Computed values

r2SCAN+rVV10 run on m-HfO2 (110) slab in vacuum (P21/c, 8 cation layers), -1.5% equibiaxial strain, adsorbate-free (remark: not checked against measurements; the k-mesh can miss a band edge) finished: average ionization potential of the two surfaces = 6.02 eV, average electron affinity (EA) of the top and bottom surfaces = 1.74 eV, calculated VBM–CBM gap (counting any surface states) = 4.3 eV
one-shot HSE06 on r2SCAN+rVV10 orbitals and geometries run on polar o-phase (Pca21) ZrO2 (001) film with 6 layers of metal ions and vacuum on both sides, polar axis c, in-plane lattice relaxed, with areas as cut, with 1 × (OH⁻ added on the positive face and H⁺ added on the negative face) per 27 Å² cell (remark: not checked against measurements; sensitive to the arrangement of H; the k-mesh can miss a band edge) finished: ionization energy (IE) of the surface toward which the polarization points = 7.19 eV, ionisation energy at the polarisation's negative face = 7.18 eV, electron affinity (positive polarization face) = 2.26 eV, depth of the conduction band minimum below the vacuum level of the negative polar face = 2.25 eV, calculated VBM–CBM gap (counting any surface states) = 4.9 eV
one-shot HSE06 on r2SCAN+rVV10 orbitals and geometries run on polar o-phase (Pca21) Hf0.5Zr0.5O2 (101) film with 8 layers of metal ions and vacuum on both sides, c-axis polarization, plane-by-plane Hf/Zr alternation, 2 extra F⁻ on the + surface and as many F in place of O on the − surface per 37 Å² cell (remark: this method missed its lab check; it may have no barrier to the lower form; only metastable; the k-mesh can miss a band edge) finished: bulk-referenced IP on the positive side of the polarization = 6.90 eV, ionization energy (IE) from the bulk VBM at the face with negative polarization charge = 8.04 eV